First-principles data

DFT (r2SCAN) predicts that a sheet of Ga6Te3Se2S (remark: doubtful: the cell and its end members may not have kept one structure) has an alloy formation energy referenced to the corresponding Ga2TeSe and Ga2TeS sheets of -1.843 meV per atom. DFT (r2SCAN) gives an atomically thin sheet of Ga6Te3SeS2 (remark: doubtful: the cell and its end members may not have kept one structure) an alloy formation energy referenced to the corresponding Ga2TeSe and Ga2TeS sheets of -1.842 meV per atom.